Simulation summary

Within r2SCAN+U, CsTlCu2O2 (P-4m2) is found to have a calculated energy band gap of 1.6 eV. Measurements on Al2SiO5 (Pnnm) find a band gap of 9.2 eV (andalusite, 300 K, normal-incidence specular reflectance). Within DD-r2SCANH, andalusite (Al2SiO5) is found to have a calculated energy band gap of 9.1 eV. Within HSE06+D3, 2H-chromium disulfide is found to have a calculated energy band gap of 1.0 eV. Sr2PtAs2 (Cmc21) was studied in HSE, where its calculated energy band gap equals 1.1 eV. tetragonal CdZnTe2 (I-42d) was studied in DD-RSH-CAM with spin-orbit coupling, where its calculated energy band gap equals 2.0 eV. In the lab, AlP (F-43m) shows a band gap of 2.42 eV (298 K). zinc-blende AlP (F-43m) was studied in HSE, where its calculated energy band gap equals 2.3 eV. orthorhombic Y2Bi12O14(TeO3)4TeSe2 (Fmm2) was studied in HSE, where its calculated energy band gap equals 1.3 eV. BPH4 (P212121) was studied in HSE, where its calculated energy band gap equals 6.4 eV.